isolated neutral Si–Ba atom pair, head-on impact, CM-frame energies, lowest electronic state obtained by scalar-relativistic ωB97M-V (remark: not checked against measurements) -> minimum internuclear distance at a collision energy of 1000 eV 0.565 angstrom, minimum internuclear distance at a collision energy of 3000 eV 0.3795 angstrom
clean rutile SnO₂(110), Mo atom (in ClMoO2; bonded to 2 O and Cl, and to 3 O of the surface) of the adsorbed product of the step MoO2Cl2 → MoO2Cl* + Cl*, θ = 0.78 nm⁻² by r²SCAN ΔSCF on r²SCAN+rVV10 geometries (remark: its lab check passed, but had no case like this; its calibration, in a metal, may not carry over; the product may have lower forms; less sure, as electrons probably drifted into a level that the hole pulls down; functionals disagree widely; less sure for a transition metal in a compound) -> EB(Mo 3d5/2) (adsorbate-free surface E_vac = 0, calibrated to one experimental line) 238.97 eV
Ti₂AlC (space group #194), vacancy-mediated migration of Mo, Al-site substitutional–vacancy pair, vacancy also on the Al site by r2SCAN meta-GGA (remark: not checked against measurements; an upper bound; activation energies built on it missed their lab check) -> migration barrier within the (001) plane 0.93 eV, highest saddle-point energy for solute jumps, relative to the most stable solute–vacancy pair 0.74 eV
gas-phase reaction Ti(C5Me5)H3 → Ti(C5Me5)H2 + H by a collision-limit estimate on r²SCAN-D4//PBE0-D3(BJ) (remark: not checked against measurements; a structure keeps a stray imaginary mode) -> log10 of the upper limit to the high-pressure-limit rate constant (s⁻¹) at 200 °C -9.6, log10 of the upper limit to the high-pressure-limit rate constant (s⁻¹) at 300 °C -4.7, log10 of the upper limit to the high-pressure-limit rate constant (s⁻¹) at 400 °C -1.2
a-SiO₂ (1 OH per 6 Si, Si₃₆O₇₅H₆ supercell), reaction Si-OH + H2 → Si-H + H2O of one molecule with one Si-OH bond, one typical bond, r(Si–O) = 1.62 Å, CN(attacked Si) = 4 O, CN(leaving O) = 1 H + 1 Si, θ at O = 116° relative to the bond by r²SCAN+rVV10 (remark: not checked against measurements; the glass is a bond-switching model) -> encounter complex energy relative to the infinitely separated molecule and glass 0.12 eV
the 180° domain wall on (11-20) in wurtzite AlN, the armchair inversion boundary, at -4% biaxial strain across the polar axis by r²SCAN+rVV10 (remark: not checked against measurements; small changes of the gap are unreliable) -> computed band gap (of a single domain, on the supercell's k-mesh) 5.3 eV, computed band gap (with the walls, on the supercell's k-mesh) 5.4 eV, upward shift of the valence band top from its single-domain position -0.06 eV, CBM relative to the single-domain CBM 0.01 eV
gaseous GaH, name: gallium monohydride by B2GP-PLYP-D3(BJ)//ωB97X-D3(BJ) (remark: not checked against measurements; more diffuse functions might bind the anion more) -> adiabatic electron affinity (EA_a) 0.06 eV, E(neutral) − E(anion) at the anion's equilibrium geometry 0.06 eV
aqueous conversion of [Y(C2H4NO2)(H2O)6]²⁺ (dodecahedral, singlet, ligand bound by 1 amine N and 1 carboxyl O) to [Y(C2H4NO2)(H2O)7]²⁺ (capped square antiprismatic, singlet, ligand bound by 1 amine N and 1 carboxyl O), balanced by liquid water; ligand, in any protonation state: glycinate by r²SCAN-D4/SMD//B3LYP-D4 with no outer waters (remark: not checked against measurements) -> standard free energy change ΔG° at 25 °C 14.4 kJ mol⁻¹